DFT results

| Compound | Space group | Theory | Result |
|---|---|---|---|
| Li3Mn2PaSe6 | C2/m | r²SCAN | effective mass of holes in a direction inclined at 10° to [101] 0.63 m_0; m_h* along b 0.70 m_0; effective mass of holes in a direction inclined at 11° to [101̄] 8.3 m_0 |
| Sn₃As₂S₆ | P3̄, trigonal | r2SCAN+rVV10 | m_h* (ab plane) 0.24 m_0; effective mass of holes in the c direction 0.30 m_0 |
| PtSc₇Cl₁₂ | R3̄, rhombohedral | r²SCAN | m_h* (ab plane) 18 m_0; effective mass of holes in the c direction 13 m_0 |
| NaReF₈ | P4/nmm, tetragonal | r²SCAN | m_h* (ab plane) 5.2 m_0 |
| CuMg₂O₃ | C2/m, monoclinic | r²SCAN | m_h* along b 3.5 m_0; hole eff. mass (24° from ab-plane normal) 3.6 m_0; m_h at 24° to [100] 6.9 m_0 |
| In₄Te₃Se | Pmn2₁, orthorhombic | r2SCAN+rVV10 | m*_h,a 0.29 m_0; m_h* along b 0.32 m_0; effective mass of holes in the c direction 0.93 m_0 |
| BiIn₂GaSe₆ | C2/c, monoclinic | r2SCAN+rVV10 | m_h* (9° from a*) 1.1 m_0; effective hole mass along a direction tilted 9° from the c axis 1.6 m_0; m_h* along b 2.8 m_0 |
| Na2Tl2MnO6 | C2/m | r²SCAN | m_h* along b 3.9 m_0; m_h* (16° from a*) 8.1 m_0; effective hole mass along a direction tilted 16° from the c axis 18 m_0 |
| InCrTeO₆ | P3̄1c, trigonal | r2SCAN+U | m_h* (ab plane) 3.5 m_0; effective mass of holes in the c direction 4.0 m_0 |
| TlAcFe₂O₆ | Imm2, orthorhombic | r2SCAN+U | m*_h,a 0.64 m_0; effective mass of holes in the c direction 0.99 m_0; m_h* along b 14 m_0 |
| BaYb₂CuO₅ | Pnma, orthorhombic | r²SCAN | m*_h,a 0.99 m_0; m_h* along b 1.9 m_0; effective mass of holes in the c direction 20 m_0 |
| KAg₂CrCl₆ | R3, rhombohedral | r2SCAN+U+rVV10 | m_h* (ab plane) 3.6 m_0; effective mass of holes in the c direction 2.6 m_0 |
| Na3Fe(NH3)(CN)5·7H2O | P-1 | r2SCAN+rVV10 | m_h at 14° to [100] 45 m_0 |
| NaAlP₂S₆ | Fdd2, orthorhombic | r²SCAN | effective mass of holes in the c direction 2.3 m_0; m_h* along b 4.6 m_0; m*_h,a 6.1 m_0 |
| tavorite LiMn(PO₄)(OH) | - | r2SCAN+U | effective mass of holes in a direction inclined at 21° to [101̄] 4.0 m_0; effective mass of holes in a direction inclined at 16° to [11̄1] 7.0 m_0; effective mass of holes in a direction inclined at 28° to [110] 16 m_0 |
| Cs2CaRuH6 | P-3m1 | r²SCAN | m_h* (ab plane) 6.7 m_0; effective mass of holes in the c direction 6.3 m_0 |
| In₂SiTe₆ | C2/c, monoclinic | r2SCAN+rVV10 | hole eff. mass (27° from ab-plane normal) 0.67 m_0; m_h* along b 1.5 m_0; effective mass of holes in a direction inclined at 7° to [101̄] 3.4 m_0 |
| Ca₂GaMoO₆ | P2₁/c, monoclinic | r2SCAN+U | hole eff. mass (23° from ab-plane normal) 4.8 m_0; effective mass of holes in a direction inclined at 12° to [101̄] 9.5 m_0; m_h* along b 9.9 m_0 |
| K2H2Se | C2/c | r²SCAN | hole effective mass along a* 7.5 m_0; m_h* along b 7.7 m_0; effective mass of holes in the c direction 12 m_0 |
| Sm(IO₃)₃·2H₂O | P1̄, triclinic | r2SCAN+rVV10 | m_h* (19° from a*) 3.1 m_0; m_h* along b 9.4 m_0 |
| Gd₆MgSi₂S₁₄ | P3, trigonal | r²SCAN | m_h* (ab plane) 2.9 m_0; effective mass of holes in the c direction 0.84 m_0 |
| Cs₂ReI₄Br₂ | C2/m, monoclinic | r2SCAN+rVV10 | m_h* along b 0.64 m_0; effective mass of holes in a direction inclined at 26° to [101] 1.1 m_0; effective mass of holes in a direction inclined at 12° to [101̄] 26 m_0 |
| C₁₄H₁₄N₆O | Cc, monoclinic | r2SCAN+rVV10 | effective hole mass along a direction tilted 17° from the c axis 7.3 m_0; m_h* (17° from a*) 9.7 m_0; m_h* along b 10 m_0 |
| RbSbOSe | Cc, monoclinic | r2SCAN+rVV10 | effective mass of holes in the c direction 0.59 m_0; m_h* along b 3.1 m_0; hole effective mass along a* 6.8 m_0 |
| Li₃NdPm₂Te₆ | C2/m, monoclinic | r2SCAN+rVV10 | hole effective mass perpendicular to the ab plane 0.23 m_0; m_h* along b 1.3 m_0; m*_h,a 1.4 m_0 |
| CmBr₃ | Cmcm, orthorhombic | r2SCAN+rVV10 | effective mass of holes in the c direction 0.42 m_0; m_h* along b 2.9 m_0; m*_h,a 4.6 m_0 |
| Na₃TeCl₇ | Cm, monoclinic | r2SCAN+rVV10 | effective mass of holes in a direction inclined at 23° to [101̄] 2.5 m_0; m_h* along b 8.3 m_0; effective mass of holes in a direction inclined at 3° to [101] 9.0 m_0 |
| CoSbS | Pca2₁, orthorhombic | r²SCAN | m_h* along b 0.43 m_0; m*_h,a 0.91 m_0; effective mass of holes in the c direction 1.2 m_0 |
| C₁₃H₂₀Cl₂N₂Ru | Cc, monoclinic | r2SCAN+rVV10 | effective mass of holes in the c direction 3.9 m_0 |
| Fr₂NpS₃ | C2/c, monoclinic | r2SCAN+rVV10 | effective mass of holes in the c direction 0.97 m_0 |
| C₉H₁₃Cl₂NO₂ | P2₁, monoclinic | r2SCAN+rVV10 | m_h* along b 6.9 m_0; hole eff. mass (4° from ab-plane normal) 38 m_0 |
| C₈H₈N₂O₄S₂ | P1̄, triclinic | r2SCAN+rVV10 | m*_h,a 3.9 m_0 |